Computed values

| Formula | Space group | Case | experiment | Functional | Calculated smallest valence-to-conduction band gap at the same k-point [eV] |
|---|---|---|---|---|---|
| orthorhombic calcium metagermanate perovskite | - | -2.25% biaxial strain in the (100) plane, other dimensions held | - | hybrid DFT (HSE06) | 4.659 |
| wurtzite beryllium selenide | P63mc | +3% shear strain between [1-100] and [11-20] | unstrained BeSe (zincblende, F-43m): smallest direct gap = 5.5 eV (direct gap at zone centre) | DD-r²SCANH | 5.399 |